Computed values

1. amorphous In-Ga-Zn oxide (In:Ga:Zn = 2:1:1), O atom (bonded to 3 In and 1 Zn; 3.27 Å from the defect) at interstitial H (charge +1; as a hydroxyl; nearest metals Ga at 2.5 Å, In at 2.6 Å, In at 2.6 Å, Zn at 2.8 Å and In at 2.9 Å): r²SCAN (remark: not checked against measurements; a learned potential made the glass; without the cell's charged background, about 0.2 eV higher per unit of positive charge; with the core hole its sign may differ) initial-state O 1s core-level binding energy shift relative to the O average in the defect-free film 0.02 eV, initial-state O 1s core-level binding energy shift relative to the same atom in the defect-free structure -0.18 eV
2. non-crystalline InGaZnO<sub>4</sub>, O atom (bonded to 2 Ga and 1 Zn; 3.03 Å from the defect) at an O vacancy holding one H (charge +1; as H on metal; the missing O was bonded to 1 Ga and 3 Zn; nearest metals Zn at 1.8 Å, Zn at 1.9 Å, Zn at 2.6 Å, Ga at 3.0 Å and In at 3.4 Å): r²SCAN (remark: not checked against measurements; a learned potential made the glass; without the cell's charged background, about 0.2 eV higher per unit of positive charge; with the core hole its sign may differ) initial-state O 1s core-level binding energy shift relative to the O average in the defect-free film -0.54 eV, initial-state O 1s core-level binding energy shift relative to the same atom in the defect-free structure 0.00 eV
3. amorphous In-Ga-Zn oxide (In:Ga:Zn = 1:2:1), O atom (bonded to 2 In and 1 Ga; 2.96 Å from the defect) at an O vacancy (charge 0; the missing O was bonded to 1 In and 2 Ga; nearest metals In at 1.6 Å, Ga at 1.7 Å, Ga at 2.1 Å, Ga at 3.5 Å and Ga at 3.7 Å): r²SCAN (remark: not checked against measurements; a learned potential made the glass; with the core hole its sign may differ) initial-state O 1s core-level binding energy shift relative to the O average in the defect-free film -0.61 eV, initial-state O 1s core-level binding energy shift relative to the same atom in the defect-free structure -0.28 eV
4. amorphous In-Ga oxide (In:Ga = 1:1), O atom (bonded to 3 In and 1 Ga; 3.95 Å from the defect) at interstitial H (charge -1; as H on metal; nearest metals Ga at 1.7 Å, In at 2.0 Å, Ga at 3.3 Å, In at 3.3 Å and In at 3.4 Å): r²SCAN (remark: not checked against measurements; a learned potential made the glass; usually not the lowest form at this charge; without the cell's charged background, about 0.2 eV higher per unit of positive charge; with the core hole its sign may differ) initial-state O 1s core-level binding energy shift relative to the O average in the defect-free film -0.05 eV, initial-state O 1s core-level binding energy shift relative to the same atom in the defect-free structure -0.21 eV